Calculated properties

KBr3(11-20) surface (No. 166), film thickness 10.6 Å
functional: LAK
theoretical lowest direct band-gap energy E_dir: 2.530 eV

Ag2HgGeSe2Te2(110) surface (No. 42), film thickness 9.2 Å
functional: r2SCAN+rVV10
theoretical lowest direct band-gap energy E_dir: 1.252 eV

Hg2ZnSTe2(100) surface (No. 119), film thickness 10.9 Å
functional: LDA
theoretical lowest direct band-gap energy E_dir: 0.417 eV

AlSiO3(10-10) surface (No. 162), film thickness 8.2 Å
functional: HISS
theoretical lowest direct band-gap energy E_dir: 5.874 eV